DFT results

crystal & space group & system & method & remark & result & experimental value \\
\hline
Cd2Hg2ZnS5 & Cm & V_{Cd}⁰ defect (site 1 of 2), 50-atom cell & HSE & doubtful: the run may have ended in a false, metastable or unconverged electronic or spin state & calculated maximum bandgap in the neighbourhood of the Fermi energy 1.508 eV; calculated energy of the lowest unoccupied state relative to the highest occupied state 0.000 eV & - \\
InAl4As4Sb & R3m & Cu_{i}⁰ defect, 40-atom cell & HSE & - & calculated maximum bandgap in the neighbourhood of the Fermi energy 0.389 eV; calculated energy of the lowest unoccupied state relative to the highest occupied state 0.000 eV & - \\
W3MoS3Se5 & Pm & S_{i}⁰ defect, 24-atom cell & GW (G₀W₀@r²SCAN) & - & calculated maximum bandgap in the neighbourhood of the Fermi energy 1.091 eV; calculated energy of the lowest unoccupied state relative to the highest occupied state 1.091 eV & - \\
LiYPo2 & R-3m & V_{Y}⁰ defect, 28-atom cell & HSE & - & calculated maximum bandgap in the neighbourhood of the Fermi energy 1.243 eV; calculated energy of the lowest unoccupied state relative to the highest occupied state 0.000 eV; largest atomic spin magnetic moment 0.101 μ_B & - \\
Na2LiTlCl6 & R3 & Pb_{Na} defect (site 1 of 2), 1 in 6 & HISS & - & calculated maximum bandgap in the neighbourhood of the Fermi energy 1.927 eV; calculated energy of the lowest unoccupied state relative to the highest occupied state 1.294 eV; net μ_spin per cell 1 μ_B; largest atomic spin magnetic moment 0.357 μ_B & - \\
CuAlSSe & I212121 & Ga_{Al} defect, 1 in 8 & r²SCAN & - & calculated maximum bandgap in the neighbourhood of the Fermi energy 1.651 eV; calculated energy of the lowest unoccupied state relative to the highest occupied state 1.651 eV & - \\
MgCdSe2 & Cm & - & vdW-DF-cx & - & calculated maximum bandgap in the neighbourhood of the Fermi energy 1.456 eV; calculated energy of the lowest unoccupied state relative to the highest occupied state 1.456 eV & - \\
CsIn5S8 & C2/m & Cl_{S} defect (site 3 of 4), 12.5% Cl & DFT-LDA & - & calculated maximum bandgap in the neighbourhood of the Fermi energy 0.916 eV; calculated energy of the lowest unoccupied state relative to the highest occupied state 0.000 eV & - \\
CsInBr3 & R-3 & V_{Cs}⁰ defect, 30-atom cell & HSE & - & calculated maximum bandgap in the neighbourhood of the Fermi energy 0.631 eV; calculated energy of the lowest unoccupied state relative to the highest occupied state 0.000 eV & - \\
InGaAl3N5 & Cm & - & r²SCAN & - & calculated maximum bandgap in the neighbourhood of the Fermi energy 2.363 eV; calculated energy of the lowest unoccupied state relative to the highest occupied state 2.363 eV & - \\
Ba2AgCuTe2F2 & P-4m2 & neutral F vacancy (site 2 of 2), 32-atom cell & HSE & - & calculated maximum bandgap in the neighbourhood of the Fermi energy 0.921 eV; calculated energy of the lowest unoccupied state relative to the highest occupied state 0.778 eV; net μ_spin per cell 1 μ_B; largest atomic spin magnetic moment 0.035 μ_B & - \\
Pb3SnS2Se2 & Pmm2 & As substituting for Se (next to 6 Pb), 1 in 8 & HSE & - & calculated maximum bandgap in the neighbourhood of the Fermi energy 0.240 eV; calculated energy of the lowest unoccupied state relative to the highest occupied state 0.000 eV & - \\
HfZrSSe3 & P-3m1 & S_{i}⁰ defect, 48-atom cell & r²SCAN+D3(BJ) & - & calculated maximum bandgap in the neighbourhood of the Fermi energy 0.642 eV; calculated energy of the lowest unoccupied state relative to the highest occupied state 0.642 eV & - \\
ε-molybdenum(VI) oxide & - & Cd_{Mo} defect, 1 in 8 & r²SCAN+rVV10 & - & calculated maximum bandgap in the neighbourhood of the Fermi energy 0.947 eV; calculated energy of the lowest unoccupied state relative to the highest occupied state 0.766 eV & undoped MoO3 (Pnma): optical gap 3.05 eV (approximate) \\
Ba2CaSnTe4 & P2/m & V_{Ca}⁰ defect, 32-atom cell & HSE & - & calculated maximum bandgap in the neighbourhood of the Fermi energy 2.116 eV; calculated energy of the lowest unoccupied state relative to the highest occupied state 0.000 eV & - \\
NaCaClBr2 & Cmcm & neutral Na-on-Ca antisite, 30-atom cell & PBEsol+D3(BJ) & - & calculated maximum bandgap in the neighbourhood of the Fermi energy 4.074 eV; calculated energy of the lowest unoccupied state relative to the highest occupied state 0.000 eV & - \\